DFT results

HSE06 run on CsCu2P (I41/amd), at 1 GPa finished: a-axis length = 7.637 Å, c-axis lattice parameter = 8.270 Å, ρ_calc = 4.007 g cm⁻³, nearest-neighbor distance averaged over all atoms = 2.539 Å, smallest first-neighbour distance of copper = 2.171 Å, largest Cu–ligand distance in the first coordination shell = 2.171 Å
PET-MAD-S 1.6 (machine-learned potential) run on Ag3BiGa2Se6 (I-4) finished: volume per atom = 27.2 Å³ per atom